## PdF2-type nickel(II) fluoride
r²SCAN+U results
net magnetic moment μ: 0.0 μB/atom

## LiRu2Ir2Pd in P4/mmm
r2SCAN results
E_f: 0.1 eV atom⁻¹

## NaZnGa3As2Se2 in P3m1
r2SCAN results
shear elastic modulus: 30 GPa
E-modulus: 76 GPa

## pyrochlore scandium disilicate
HSE06 results
theoretical E_g (direct): 5.78 eV

## Rb2CuScCl6 in Fm-3m
r²SCAN+U+rVV10 results
shear elastic modulus: 14 GPa
E-modulus: 38 GPa

## Ca7Si16O39 in P-3
r²SCAN, of the electrons alone, at long wavelengths results
optical birefringence: 0.095
refractive index: 1.503

## MgBeSe2 in I-42d
r²SCAN+rVV10 results
V/N: 21 Å^3/atom

## Ba3BiAu3F3 in R-3m
optB86b-vdW results
V/N: 26 Å^3/atom

## LaPdSi3 in I4mm
r2SCAN results
bulk modulus B_0: 112 GPa

## Cu2Ta4O11 in C2221, (110) surface
r²SCAN+U results
specific surface energy: 1.2 J m⁻²

## SrPdH4 in C2/c
r²SCAN+rVV10 results
bulk modulus B_0: 42 GPa

## Mg2SnSiN4 in I-42m
r2SCAN results
shear elastic modulus: 87 GPa
E-modulus: 221 GPa

## CdIn in P4/nmm
r²SCAN+rVV10 results
net magnetic moment μ: 0.0 μB/atom

## TaMo3 in Immm, (114) surface
r2SCAN results
specific surface energy: 3.3 J m⁻²

## Ra6TmAc(BO3)6 in R-3
r2SCAN results
mass density: 6.97 g/cm^3
energy relative to competing phases: 31 meV/atom

## CdZn2As2 in I41/acd, (103) surface
r2SCAN results
specific surface energy: 0.5 J m⁻²

## spinel LiTi2O4
r2SCAN results
remark: the magnetic order is undecided
net magnetic moment μ: 0.1 μB/atom

## MgMo2N3 in P63/mmc
linear response in r²SCAN results
λ_ep (r2SCAN): 0.40

## Na2PdH4 in P4/mmm
r2SCAN results
r2SCAN electron-phonon coupling constant λ at a doping of 0.1 electrons per atom: 0.48
logarithmic moment ω_log of the r2SCAN Eliashberg spectral function at a doping level of 0.1 e⁻/atom: 66.0 meV
superconducting T_c from an anisotropic r2SCAN calculation with 0.1 extra electrons/atom: 7.5 K
superconducting critical temperature T_c with 0.1 added electrons per atom in r2SCAN: 6.7 K

## Sr4Ca2V5MoO18 in P4/mmm
r2SCAN results
E_f: -3.0 eV atom⁻¹

## HgCdSeS in R3m
HSEsol results
electronic dielectric constant: 7.66
lowest zone-center optical phonon frequency: 32 cm⁻¹
maximum zone-center phonon frequency with LO-TO splitting: 283 cm⁻¹

## Zn4Ta2O9 in P-3c1
DD-RSH-CAM with spin-orbit coupling results
theoretical band gap E_g: 6.1 eV

## ClF in I4mm
r²SCAN+rVV10 results
mass density: 1.96 g/cm^3
energy relative to competing phases: 174 meV/atom
E_coh: 1.48 eV atom⁻¹

## BiInS2 in C2/m
r²SCAN+rVV10 results
E_f: -0.6 eV atom⁻¹

## gamma-CuI in F-43m, (100) surface
r²SCAN+rVV10 results
specific surface energy: 0.2 J m⁻²

## CsHf2Zr4As3Te6 in C2/m
PBEsol results
E_f: -1.1 eV atom⁻¹

## CaFeF5 in C2/c
r²SCAN+U results
bulk modulus B_0: 79 GPa

## Ge3O3N2 in Cmc21, (010) surface
r2SCAN results
specific surface energy: 1.1 J m⁻²

## Cd3BeTe4 in I-42m
r2SCAN results
net magnetic moment μ: 0.0 μB/atom

## HfSnO4 in P2/c, temperature: 300
r2SCAN results
r2SCAN-BTE phonon thermal conductivity at 300 K, maximised over all directions: 18.05 W m⁻¹ K⁻¹
isotope-pure κ_ph at T = 300 K, averaged over directions (BTE, r2SCAN): 15.96 W m⁻¹ K⁻¹
4ph scattering rate Γ_4ph normalised by the total rate for heat-carrying modes at 300 K (BTE with r2SCAN force constants): 2.7 %
phonon mean-free-path at a normalised accumulated thermal conductivity of 0.5 at 300 K (Peierls–Boltzmann equation, r²SCAN): 75.7 nm
lattice contribution to the thermal conductivity along a at 300 K (Boltzmann transport, r2SCAN functional): 16.87 W m⁻¹ K⁻¹
lattice contribution to the thermal conductivity along b at 300 K (Boltzmann transport, r2SCAN meta-GGA): 12.54 W m⁻¹ K⁻¹

## Hf2TiB6 in P6/mmm
r2SCAN results
net magnetic moment μ: 0.0 μB/atom

## Y3ZrO6(21-34) in R-3
r²SCAN+rVV10 results
specific surface energy: 1.3 J m⁻²